DFT results

BaCdSiO4 (Ama2) | r2SCAN, for one domain at 0 K | absolute c-axis piezoelectric strain coefficient d33 0.1 pC/N
chalcopyrite BeSiN2 (I-42d) | r2SCAN, for one domain at 0 K | absolute c-axis piezoelectric strain coefficient d33 0.0 pC/N
hexagonal InAlS3 (P61) | r2SCAN, for one domain at 0 K | absolute c-axis piezoelectric strain coefficient d33 2.9 pC/N
monoclinic YGaAlN3 (Cc) | r2SCAN, for one domain at 0 K | absolute c-axis piezoelectric strain coefficient d33 11.4 pC/N
orthorhombic BiGaO3 (Pmc21) | r2SCAN, for one domain at 0 K | absolute c-axis piezoelectric strain coefficient d33 22.8 pC/N
h-yttrium orthoferrite (P63cm) | r2SCAN+U, for one domain at 0 K | absolute c-axis piezoelectric strain coefficient d33 0.1 pC/N
monoclinic BeGaHfN3 (Cc) | r2SCAN, for one domain at 0 K | absolute c-axis piezoelectric strain coefficient d33 17.0 pC/N
BaSO3 (R3m) | r2SCAN, for one domain at 0 K | absolute c-axis piezoelectric strain coefficient d33 35.3 pC/N
hexagonal LiSrAsO4 (P63) | r2SCAN, for one domain at 0 K | absolute c-axis piezoelectric strain coefficient d33 1.5 pC/N
Na3TaSeS3 (R3c) | r2SCAN+rVV10, for one domain at 0 K | absolute c-axis piezoelectric strain coefficient d33 24.0 pC/N
orthorhombic Zn(NH2)F (Pna21) | r2SCAN, for one domain at 0 K | absolute c-axis piezoelectric strain coefficient d33 24.5 pC/N
orthorhombic KNa2PO4 (Pna21) | PBEsol, for one domain at 0 K | absolute c-axis piezoelectric strain coefficient d33 6.1 pC/N
Be2PN3 (Cmc21) | r2SCAN, for one domain at 0 K | absolute c-axis piezoelectric strain coefficient d33 0.1 pC/N
orthorhombic Ca2Nb2O7 (calcium pyroniobate) (Pna21) | r2SCAN, for one domain at 0 K | absolute c-axis piezoelectric strain coefficient d33 10.0 pC/N
orthorhombic ZnHfN2 (Pna21) | r2SCAN, for one domain at 0 K | absolute c-axis piezoelectric strain coefficient d33 20.4 pC/N